With PET-OMat-S (machine-learned potential), we obtain for Zr2SSe3 (P-3m1) (P-3m1 order with 25% unlike pairs) (remark: doubtful: it includes the strain energy of another functional's geometry) an E_form of -1.4 eV/atom. Calculations on Cd5Se4Te (C2/m) with PET-OMat-S (machine-learned potential) yield an E_form of -0.4 eV/atom.